HfNb3WC5 (space group R3m), Zr substituting for W, 1 in 4; GGA-PBEsol; N(E) within ~0.4 eV of E_F: 0.304 states/eV per atom
LuCu₂O₄ (space group I4₁/a), Hg_Cu center, 1 in 8; HSE; N(E) within ~0.4 eV of E_F: 0.000 states/eV per atom; net spin magnetisation per cell: 3 μ_B; highest spin magnetic moment among all atomic sites: 0.707 μ_B
Ba3In2Bi4 (space group C2/m); GGA-PBEsol; N(E) within ~0.4 eV of E_F: 0.314 states/eV per atom
Ti₂MoC₂Si (space group P6₃mc); TM; N(E) within ~0.4 eV of E_F: 0.361 states/eV per atom
Sc4CoRu3C8 (space group I-42m); r²SCAN+rVV10; N(E) within ~0.4 eV of E_F: 0.417 states/eV per atom; energy of mixing ΔE_mix (reference states: ScRuC₂ and ScCoC₂, both in space group P4/nmm): -1.109 meV/atom
ZrTi₃C₂S₂ (space group P3m1), V_Ti× center (site 3 of 3), 32-atom cell; r²SCAN+SOC; N(E) within ~0.4 eV of E_F: 0.320 states/eV per atom
Hf₅Ir₃ (space group P6₃/mcm), Sc_Hf center (8-fold site), 1 in 20; HSE12; N(E) within ~0.4 eV of E_F: 0.622 states/eV per atom
Y₄CuIn (space group P2₁/m); r²SCAN+SOC; N(E) within ~0.4 eV of E_F: 0.870 states/eV per atom
W₂V₂S₇Se (space group Cm); HSE06+D3(BJ); N(E) within ~0.4 eV of E_F: 0.075 states/eV per atom; degree of spin polarisation around E_F: 11.93 %; highest spin magnetic moment among all atomic sites: 1.097 μ_B
Y₂FeAl₆ (space group Fm3̄m); WC (remark: doubtful); N(E) within ~0.4 eV of E_F: 0.510 states/eV per atom; degree of spin polarisation around E_F: -23.44 %; highest spin magnetic moment among all atomic sites: 0.836 μ_B
Co2FeSi (space group Fm-3m), Rh substituting for Co, 1 in 16; GGA-PBEsol; N(E) within ~0.4 eV of E_F: 1.081 states/eV per atom; degree of spin polarisation around E_F: -66.16 %; net spin magnetisation per cell: 41.69 μ_B; highest spin magnetic moment among all atomic sites: 2.726 μ_B
Mg₂NiCu₃ (space group R3̄m), V_Cu× center, 24-atom cell; r²SCAN; N(E) within ~0.4 eV of E_F: 0.411 states/eV per atom
Ta₂CoAl₃ (space group P6₃/mmc), V_Al× center, 36-atom cell; r²SCAN+rVV10; N(E) within ~0.4 eV of E_F: 0.732 states/eV per atom
Hf₈C₄N₃ (space group C2/m), Oᵢ× center, 30-atom cell; v2-sregTM; N(E) within ~0.4 eV of E_F: 0.236 states/eV per atom
Ca₄In₂O (space group I4₁/amd), Sr_Ca center (13-fold site), 1 in 16; r²SCAN; N(E) within ~0.4 eV of E_F: 0.296 states/eV per atom
EuLaI₄ (space group C2/c), Cl_I center (site 2 of 2), 1 in 16; GGA-PBEsol (remark: doubtful); N(E) within ~0.4 eV of E_F: 0.629 states/eV per atom
Sc3CoAu2 (space group P4/mmm); r²SCAN; N(E) within ~0.4 eV of E_F: 0.593 states/eV per atom; degree of spin polarisation around E_F: 7.19 %; highest spin magnetic moment among all atomic sites: 1.418 μ_B
Cu₂HgSnSe₂Te₂ (space group C2), In_Sn center, 16.7% In; HSE; N(E) within ~0.4 eV of E_F: 0.229 states/eV per atom
TaRh2Al (space group I4/mmm); GGA-PBEsol; N(E) within ~0.4 eV of E_F: 0.464 states/eV per atom
Pt₂NiAl₃ (space group R3m), Ga_Al center (site 2 of 3), 16.7% Ga; r²SCAN+rVV10; N(E) within ~0.4 eV of E_F: 0.461 states/eV per atom
Ba₂Pd₃Ga₄Sn (space group C222), Zn_Ga center (site 1 of 3), 1 in 12; HSEsol (remark: doubtful: a reported test of magnetic order or of stability may not show what is said of it); N(E) within ~0.4 eV of E_F: 0.421 states/eV per atom
hexagonal Laves phase Be₂W, Hᵢ× center, 36-atom cell; GGA-PBEsol; N(E) within ~0.4 eV of E_F: 0.217 states/eV per atom
Ca₈Pt₅Au (space group I4̄), V_Ca× center (site 1 of 2), 28-atom cell; r²SCAN; N(E) within ~0.4 eV of E_F: 0.366 states/eV per atom
ScTe (space group P6₃/mmc), Pb_Sc center, 1 in 16; TM; N(E) within ~0.4 eV of E_F: 0.644 states/eV per atom
Co₅NiB₂ (space group Pmn2₁); r²SCAN; N(E) within ~0.4 eV of E_F: 0.782 states/eV per atom; degree of spin polarisation around E_F: -61.57 %; highest spin magnetic moment among all atomic sites: 1.589 μ_B
KLi₆IrO₆ (space group R3̄m), Oᵢ× center, 28-atom cell; LDA; N(E) within ~0.4 eV of E_F: 0.329 states/eV per atom; degree of spin polarisation around E_F: -46.50 %; net spin magnetisation per cell: 3.98 μ_B; highest spin magnetic moment among all atomic sites: 1.170 μ_B
Hf₃Zr₄TiN₈ (space group R3̄m), Cl_N center (next to 3 Hf and 3 Zr), 1 in 16; HISS; N(E) within ~0.4 eV of E_F: 0.281 states/eV per atom
La3YSb4 (space group Cmmm), Zr substituting for Y, 1 in 4; HISS; N(E) within ~0.4 eV of E_F: 0.131 states/eV per atom
CuSbTe (space group P213), S substituting for Te, 1 in 8; GGA-PBEsol; N(E) within ~0.4 eV of E_F: 0.459 states/eV per atom
InGa₇N₇As (space group Pm), V_N× center (site 3 of 7), 32-atom cell; r²SCAN; N(E) within ~0.4 eV of E_F: 0.109 states/eV per atom
NiAs-type TiSe, Re_Ti center, 1 in 18; MS1; N(E) within ~0.4 eV of E_F: 0.660 states/eV per atom
RhCu3Al6 (space group P3m1); r²SCAN+SOC; N(E) within ~0.4 eV of E_F: 0.177 states/eV per atom